DFT results

| Crystal | Space group | Case | Functional | Remark | E_vac − EF [eV] |
|---|---|---|---|---|---|
| HfZr2N3 | Immm | (001) surface, 19.3 Å film | PBEsol | - | 2.9 |
| BiSb3Se2Te4 | - | Ge(Sb) defect (site 2 of 3) in a sheet, 1 out of 6 | LDA | - | 5.1 |
| (100)-oriented Pt2Ge3 surface | Pnma, no. 62 | 8.2-Å-thick slab | optB88-vdW | - | 5.0 |
| gamma-TiAl | P4/mmm | (110) surface, 10.0 Å film | LDA | - | 4.2 |
| (010)-oriented YTlGe surface | Cmcm, no. 63 | 15.5-Å-thick slab | PBE | - | 3.5 |
| W3GeSi5 | Fmm2 | (100) surface, 6.8 Å film | PBEsol | - | 4.4 |
| (110)-oriented ordered Zr0.5Ti0.5N surface | P4/mmm, no. 123 | 8.8-Å-thick slab | PBEsol | - | 2.4 |
| NiIBr | R3m, no. 160 | atomically thin sheet, 2 monolayers | LDA | doubtful | 4.9 |
| (100)-oriented Ti2Cu surface | I4/mmm, no. 139 | 5.8-Å-thick slab | PBEsol | - | 3.7 |
| Zr2Ti2NbN5 | C2/m | (100) surface, 9.1 Å film | PBE | - | 4.1 |
| (0001)-oriented Cu2HfP2 surface | P-3m1, no. 164 | 12.1-Å-thick slab | PBEsol | - | 4.6 |
| (11-20)-oriented NiTeSe surface | P3m1, no. 156 | 5.6-Å-thick slab | PBEsol | - | 4.9 |